With HSE06 hybrid DFT, we obtain for the Au₂CuMg₃Y₃ (10-10) surface in P-62m, hexagonal (13.0 Å film) a density of states within about 0.2 eV of the Fermi level of 0.642 states/eV per atom.